Computed values

| compound | symmetry | method | result |
|---|---|---|---|
| MgMn3Fe3P4 | P-6m2 | r2SCAN meta-GGA | net magnetization 0.00 Bohr magnetons per atom |
| VPd14Zn | P4/mmm | r2SCAN meta-GGA | local magnetic moment on V 1.58 μ_B |